| Formula | Space group | Theory | ΔHf [eV atom⁻¹] |
|---|---|---|---|
| Si3GeO8 | C2 | r²SCAN | -2.69 |